Computed values

| Compound | System | Functional | Remark | Result |
|---|---|---|---|---|
| wurtzite Al₀.₇₅Y₀.₂₅N(0001) thin-film capacitor with its top and bottom Cu(111) electrodes shorted together | thickness 8 cation planes, cation-ordered alloy (zigzag chains of the less abundant cation), fcc-Cu strained in plane to the ferroelectric, atomically sharp interfaces, monodomain | HSE06 band edges on the r²SCAN+rVV10 line-up | this method missed its lab check | electron Schottky barrier height with polarization pointing away from the interface 1.62 eV; electron Schottky barrier height with polarization pointing toward the interface 1.73 eV; EF − EV at the interface that the polarisation points away from 2.42 eV; p-type SBH (polarization into the interface) 2.31 eV |
| the reaction Ti(NH)I* → Ti(HI)N* on N/Ti-terminated TiN(100) | - | rev-vdW-DF2 | - | transition-state N–H bond length for the bond being broken 2.83 angstrom; d(I–H) at the transition state for the incipient bond 1.64 angstrom; modulus of the imaginary harmonic frequency of the transition structure on a rigid slab 337 cm^-1; q_Bader(ads) at the TS -0.09 e; ΔZPE‡ (forward) -0.13 eV |
| Mg-doped m-HfO₂ (P21/c), 6.25 cat% Mg, with 3.12% compensating O vacancies | zero external stress, random alloy modelled by one Hf₃₀Mg₂O₆₂ SQS | hybrid DFT (HSE06) | not checked against measurements | computed energy gap (counting any defect levels) 5.35 eV |
| single O dopant replacing a host atom 4.7 Å under the Al(111) surface | optimized geometry has O off its nominal site | rev-vdW-DF2 | - | h_O above the clean-surface top atomic plane -5.29 angstrom; deviation of the oxygen atom from the regular lattice position 1.86 angstrom; O–Al nearest-neighbour distance 1.82 angstrom; AIM atomic charge q_O -1.74 e; maximum host-atom displacement 0.15 angstrom |
| gaseous MnO⁺ | quintet, cation of: manganese monoxide | ωB97X-D3(BJ) | - | d(Mn–O) 1.736 angstrom |
| macedonite (PbTiO₃) | H(O), 1b site, CN = 1 (Ti), d_avg = 1.76 Å | hybrid DFT (HSE06) | - | nearest-neighbour distance dNN of H (neighbour: Ti), charge +1 1.81 angstrom; magnitude of the H displacement from its lattice site for defect charge +1 0.22 angstrom; nearest-neighbour distance dNN of H (neighbour: Ti), charge 0 1.90 angstrom; magnitude of the H displacement from its lattice site for defect charge 0 0.03 angstrom |
| pristine iridium (111) substrate | surface Ir atom (bonded to 9 Ir, and to Zr of the adsorbate; level with the adsorbate-free surface's top heavy atom; one of 2 alike) beside intact adsorbed Zr(NMe2)4, θ = 0.98 nm⁻² | r²SCAN on r²SCAN+rVV10 geometries | - | ground-state QTAIM charge of Ir -0.31 e; Bader charge on core-ionised Ir, counting the hole's positive charge -0.43 e |
| clean (110) surface of tungsten | reaction [C5H4N]* + HfI4 → I* + [C5H4N]HfI3* at a full inhibitor layer of pyridine (bound by pyridine → C5H4N* + ½ H2; 4.7 per nm²), A = 1.48 nm² per cell | rev-vdW-DF2//r²SCAN+rVV10 | not checked against measurements | energy change of reaction from isolated reactants to adsorbed products 1.23 eV |
| AlH(CH₃)I(ads) → Al(CH₃)I(ads) + H(ads) on Al-terminated θ-phase CuAl₂(001) | - | harmonic transition-state theory on RPBE//rev-vdW-DF2 | - | base-10 logarithm of the forward reaction rate constant in s⁻¹ at 200 °C 8.4; base-10 logarithm of the forward reaction rate constant in s⁻¹ at 300 °C 9.2; base-10 logarithm of the forward reaction rate constant in s⁻¹ at 400 °C 9.9; log10 of the backward rate constant in site⁻¹ s⁻¹ at 300 °C and unit coverages 10.3; log10 of the reactive sticking coefficient at 300 °C 0.0 |
| interstitial Mo in amorphous HfAl₂O₅ | q = +3, average of the lowest-energy sites of the cells | DFT (r2SCAN) | this method missed its lab check; a learned potential made the glass | shortest Mo–X distance (X = any atom) 2.04 angstrom |
| amorphous HfO₂ with 6.7×10¹⁴ OH/cm² | dichlorobis(cyclopentadienyl)hafnium adsorbed on a full inhibitor layer of aniline (bound by aniline + OH* → C6H6N* + H2O; 4.2 per nm²), A = 1.19 nm² per cell | transition-state theory on optB88-vdW//r²SCAN+rVV10 | not checked against measurements; one patch of a glass that a learned potential made; with estimated vibrations | kB T² d ln k_des/dT for molecular desorption at 250 °C 0.78 eV; log10 of the molecular desorption rate constant in s⁻¹ at 150 °C 8.3; log10 of the molecular desorption rate constant in s⁻¹ at 250 °C 10.1; log10 of the molecular desorption rate constant in s⁻¹ at 350 °C 11.3 |
| PO(a) → O(a) + P(a) dissociation step on the Si-terminated CoSi₂(111) facet | - | r²SCAN+rVV10//rev-vdW-DF2 | the same calculation in rev-vdW-DF2 missed its lab check | transition-state energy relative to the adsorbed reactant 0.91 eV |
| a-InGaZnO₄ obtained at a quenching rate of 3 K ps⁻¹ | O atom (bonded to 2 In, 1 Ga and 1 Zn; 3.20 Å from the defect) at interstitial H (charge -1; as H on metal; nearest metals In at 1.9 Å, Zn at 1.9 Å, Zn at 2.5 Å, In at 3.2 Å and In at 3.3 Å) | HSE06 on r²SCAN geometries | such values missed their lab check; a learned potential made the glass; usually not the lowest form at this charge; includes a lasting rearrangement of the glass | ¹⁷O C_Q 1.46 MHz |
| amorphous indium gallium zinc oxide with an atomic ratio of In:Ga:Zn = 1:1:4 | O atom (neighbours Ga at 1.87 Å (which has 4 O), Zn at 1.95 Å (4 O), Zn at 2.03 Å (5 O), Zn at 2.20 Å (5 O); 3.74 Å from the defect) at an O vacancy (charge +2; the missing O was bonded to 1 In, 1 Ga and 1 Zn; nearest metals Ga at 1.9 Å, In at 2.1 Å, Zn at 2.3 Å, Zn at 3.2 Å and Zn at 3.3 Å) | LAK ΔSCF on r²SCAN geometries | not checked against measurements; a learned potential made the glass; includes a lasting rearrangement of the glass; without the cell's charged background, about 0.2 eV higher per unit of positive charge | O 1s binding energy relative to the average for oxygen in the defect-free film 0.64 eV |
| gas-phase reaction Al(CH3)F2 → AlF + CH3F | - | RPBE//PBE0-D3(BJ) | not checked against measurements | enthalpy of reaction at 298 K 306.0 kJ mol⁻¹ |
| Ni at the Σ7 (21-30)[0001] symmetric tilt grain boundary in hcp Ru | one solute atom per 0.61 nm² | RPBE | the same calculation in r2SCAN missed its lab check | segregation energy at the preferred site with respect to the substitutional position in bulk Ru (negative = exothermic) -0.49 eV |
| alpha-AlF₃ (011̄2), 5-fold coordinated site | reaction Al* + 3 F* + 2 H2(g) → Al vacancy + AlH2F(g) + 2 HF(g) at a top Al atom (originally bonded to 5 F), surface area of 1.92 nm² per cell | r²SCAN+rVV10 | this method missed its lab check on which materials etch | overall reaction energy per atom removed 9.16 eV |
| amorphous SiBCN with 8 at.% H (Si₂₈B₂₄N₅₄C₈H₁₀ model) | reaction B-N + H2 → B-H + H-N of one molecule with one B-N bond, at the bond with the lowest TS energy found | r²SCAN on r²SCAN+rVV10 geometries | barely checked against measurements; the glass is a bond-switching model; this glass's gap and easiest reactions may be those of defects; probably about 0.2 eV too low, to judge by coupled cluster on molecules | reaction barrier measured from the molecule's most stable state beside the bond 0.81 eV |
| one Zn atom on free-standing monolayer 1H-TaS2 with O in place of one S of the upper face | at the transition state for passing through | rev-vdW-DF2 | - | r_min(Zn–Ta) 2.58 angstrom; ΔE_def(sheet) 3.76 eV |
| AlMe2Cl adsorbed on GaN(10-10), with one F on each top Ga and one H on each top N | molecularly adsorbed at 1.01 per nm² | HSE06-D3//r²SCAN+rVV10 | not checked against measurements; at best metastable, as a reacted form is lower in r2SCAN+rVV10 | Ead with ½ E([AlMe2Cl]2) as the gas-phase reference -0.72 eV |
| perovskite CaZrO3 | (001) film at -2% biaxial strain, space group P21/m | r²SCAN+rVV10 | not checked against measurements | mean bond distance around Ca 2.411 angstrom; minimum Ca bond distance d_min 2.284 angstrom; effective coordination number (ECoN) of Ca 6.3; maximum deviation of calcium from its ideal crystallographic position 0.32 angstrom; mean bond distance around Zr 2.084 angstrom; minimum Zr bond distance d_min 2.063 angstrom |
| CCCHCC* fragmentation step giving CHCC* + C2* on a NiAl(110) slab with an Al/Ni mixed termination | - | optB88-vdW//rev-vdW-DF2 | the same calculation in rev-vdW-DF2 missed its lab check | transition-state energy relative to the adsorbed reactant 1.65 eV |
| SiH-NH + HF/H₃O⁺ reaction (aq, Si–N cleavage, corner site of the Si₄(NH)₆ cage model of silicon nitride, other corners bearing H) | 3 extra explicit H2O, [preassociated etchant] = 1 M, associative mechanism | ωB97M-V/SMD//B3LYP-D4 | this method missed its lab check | ΔG of the reactant complex vs. separated reactants (25 °C) -20.0 kJ mol⁻¹; free energy of the adduct intermediate relative to the isolated reactants at 25 °C -91.0 kJ mol⁻¹; ΔG of the product complex vs. separated reactants (25 °C) -159.1 kJ mol⁻¹ |
| Σ77 (645)[11-2] symmetric tilt grain boundary in diamond-cubic Si | - | DFT (r2SCAN) | from thin grains and few k-points, so it can be tenths of an eV off; may depend on the cell's size | energy of the highest occupied state relative to the bulk valence-band top 0.00 eV; lowest empty level relative to the bulk CBM 0.02 eV |
| electron-impact fragmentation of SiF₃(NH₂) gas into the positive ion SiF₃⁺ and the negative ion NH₂⁻ | - | ωB97M-V//ωB97X-D3(BJ) | not checked against measurements | 0 K thermochemical threshold energy 13.48 eV |
| Cu_Mo in free-standing monolayer 2H-MoSe₂ | - | hybrid DFT (HSE06) | the defect holds the carrier little better than the perfect sheet does; such values missed their lab check | transition level ε(2-/-) measured from the VBM 2.09 eV; transition level ε(2-/-) measured down from the CBM -0.11 eV; absolute (-1/-2) transition level (vacuum level = 0) -3.63 eV |
| gas-phase reaction SiI3OC(CH3)(CHC(CH3)(O)) → CH3C(O)CHCCH2 + SiI3OH | - | ωB97M(2)//PBE0-D3(BJ) | not checked against measurements | enthalpy of reaction at 298 K 137.2 kJ mol⁻¹ |
| Ge | nearest-neighbor Fᵢ–V(Ge) pair, at the measured lattice, charge -2, spin 1/2, about C1 symmetry | PBEsol on HSE06 geometries | probably depends on the cell's size; sensitive to the k-mesh | sum of F atomic spin populations 0.02 electrons; sum of Ge atomic spin populations 0.98 electrons |
| aqueous cleavage of the Ga-O bond of [Ga(OH)3-OSi(OH)3]⁻ (a cluster model of a silicate of Ga) by H2O2 (keeping its O-O bond) | plus 3 explicit H2O, etchant conc. 1 M, route beginning with attachment of the incoming group to the metal | PBE0-D3(BJ)/SMD//B3LYP-D4 | this method missed its lab check; the metal has fewer neighbors than in many solids, so may react far more easily than its film; the metal may hold too few waters; ωB97M-V's barriers on metals are below measured ones; forms with a further bridge, which can be much lower, were left out | ΔG‡(25 °C, largest rise from reactants or any earlier minimum) 63.9 kJ mol⁻¹; log10 k (Eyring, per bond, k in s⁻¹, 25 °C, 1 M etchant) 1.6 |
| interstitial O in amorphous Ga2O3 | at a site where it rests at charge 0 as a peroxide ion, with O bonded to Ga at 2.07 Å, Ga at 2.08 Å, and O bonded to Ga at 1.92 Å, Ga at 1.96 Å | DD-PBE0 | a learned potential made the glass; not checked against measurements, and a related check on crystals missed; one site in one model | transition level ε(2-/0) measured down from the CBM 2.06 eV; transition level ε(2-/0) measured from the VBM 2.67 eV |
| amorphous indium zinc oxide (In:Zn = 2:1 in atomic ratio) with interstitial oxygen | charge -2, as an oxide ion, with O bonded to Zn at 1.94 Å, Zn at 2.00 Å, In at 2.12 Å, In at 2.26 Å | DFT (r2SCAN) | a learned potential made the glass | highest harmonic vibrational frequency of the defect atoms (host fixed) 583 cm^-1; Bader effective charge of that O -1.30 e |
| ligand exchange between [SiO₂(OH)₂]²⁻ and C₂H₆O₂ in water (yielding [SiO₂(C₂H₅O₂)(OH)]²⁻ + H₂O) | ligand, in any protonation state: ethylene glycol | r²SCAN-D4/SMD//B3LYP-D4 with 12 explicit outer waters | not checked against measurements, and ωB97M-V/SMD's mean absolute error on binding constants is 1.8 log units | logarithmic equilibrium constant log K at 25 °C 0.4 |